a-Si:H with 10 at.% H (H12Si108 model), reaction Si-H + NH3 → Si-NH2 + H2 of one molecule with one Si-H bond, attack on Si at one representative 1.5 Å bond, its nearest-neighbour distances being 1.50 Å to H and 2.30, 2.32 and 2.32 Å to Si, with the outgoing H attached to 1 Si | transition-state theory on r2SCAN+rVV10 (remark: not checked against measurements; a learned potential made the glass; other bonds change too; some cells of the glass have a lower form; may be several orders of magnitude too high; the highest of 2 saddles; no tunnelling or back reaction) | log10 of the number of reactions per bond per second at 25 °C when equilibrated with the gas at 1 bar: -12.6
amorphous La2Hf2O7, reaction La-O + NH3 → La-NH2 + H-O of one molecule with one La-O bond, at one 2.55 Å bond picked as typical, with the attacked La bonded to 8 O, and the leaving O to 1 Hf and 3 La at angles of 101°, 111° and 115° to the bond | transition-state theory on r2SCAN+rVV10 (remark: not checked against measurements; a learned potential made the glass; other bonds change too; the search is unsure in glasses with a metal; the attacked bond doesn't fully break; includes a lasting rearrangement of the glass; a higher saddle may lie on the way; no tunnelling or back reaction) | log10 of the number of reactions per bond per second at 400 °C when equilibrated with the gas at 1 bar: -8.2 | log10 of the number of reactions per bond per second at 900 °C when equilibrated with the gas at 1 bar: -2.8
HfAl2O5 (amorphous), reaction Hf-O + H2 → Hf-H + H-O of one molecule with one Hf-O bond, at one representative 2 Å Hf–O bond, attacked Hf coordinated by 7 O, leaving O by 1 Al and 2 Hf at 103° and 121° to that bond | transition-state theory on r2SCAN+rVV10 (remark: not checked against measurements; a learned potential made the glass; the search is unsure in glasses with a metal; the attacked bond doesn't fully break; no tunnelling or back reaction) | log10 of the number of reactions per bond per second at 400 °C when equilibrated with the gas at 1 bar: -11.0 | log10 of the number of reactions per bond per second at 900 °C when equilibrated with the gas at 1 bar: -3.7
Y2O3 (amorphous), reaction Y-O + NH3 → Y-NH2 + H-O of one molecule with one Y-O bond, for one 2.21 Å bond chosen as representative, with 6 O around the Y under attack and 4 Y around the leaving O, at 94°, 106° and 132° to the bond | transition-state theory on r2SCAN+rVV10 (remark: not checked against measurements; a learned potential made the glass; other bonds change too; may be several orders of magnitude too high; the search is unsure in glasses with a metal; the highest of 2 saddles; the attacked bond doesn't fully break; includes a lasting rearrangement of the glass; no tunnelling or back reaction) | log10 of the number of reactions per bond per second at 25 °C when equilibrated with the gas at 1 bar: -28.6
Ga2O3 (amorphous), reaction Ga-O + NH3 → Ga-NH2 + H-O of one molecule with one Ga-O bond, single typical site: bond length 1.88 Å, Ga under attack with 4 O neighbors, departing O with 3 Ga neighbors and angles to the bond of 123° and 136° | transition-state theory on r2SCAN+rVV10 (remark: not checked against measurements; a learned potential made the glass; other bonds change too; may be several orders of magnitude too high; the search is unsure in glasses with a metal; the attacked bond doesn't fully break; no tunnelling or back reaction) | log10 of the number of reactions per bond per second at 25 °C when equilibrated with the gas at 1 bar: -28.9
MgSiO3 (amorphous), reaction Si-O + H2 → Si-H + H-O of one molecule with one Si-O bond, single reaction site chosen for low E_product, 1.62 Å bond, first shell of attacked Si: 4 O, of leaving O: 1 Si and 2 Mg, θ at O = 91° and 170° relative to the bond | transition-state theory on r2SCAN+rVV10 (remark: not checked against measurements; a learned potential made the glass; other bonds change too; the search is unsure in glasses with a metal; no tunnelling or back reaction) | log10 of the number of reactions per bond per second at 400 °C when equilibrated with the gas at 1 bar: -13.1 | log10 of the number of reactions per bond per second at 900 °C when equilibrated with the gas at 1 bar: -4.7
Zn2SiO4 (amorphous), reaction Si-O + NH3 → Si-NH2 + H-O of one molecule with one Si-O bond, single typical site, bond length 1.63 Å, target Si coordination: 4 O, leaving O coordination: 1 Si and 2 Zn, angles to the bond at O: 124°, 129° | transition-state theory on r2SCAN+rVV10 (remark: not checked against measurements; a learned potential made the glass; other bonds change too; the search is unsure in glasses with a metal; the attacked bond doesn't fully break; counted from a lower form of the glass; no tunnelling or back reaction) | log10 of the number of reactions per bond per second at 400 °C when equilibrated with the gas at 1 bar: -9.8 | log10 of the number of reactions per bond per second at 900 °C when equilibrated with the gas at 1 bar: -3.6
HfSiO4 (amorphous), reaction Si-O + CH3OH → Si-OCH3 + H-O of one molecule with one Si-O bond, single typical site, bond length 1.66 Å, target Si coordination: 4 O, leaving O coordination: 1 Si and 2 Hf, angles to the bond at O: 100°, 101° | transition-state theory on r2SCAN+rVV10 (remark: not checked against measurements; a learned potential made the glass; other bonds change too; may be several orders of magnitude too high; the search is unsure in glasses with a metal; the highest of 2 saddles; a higher saddle may lie on the way; no tunnelling or back reaction) | log10 of the number of reactions per bond per second at 25 °C when equilibrated with the gas at 1 bar: -24.4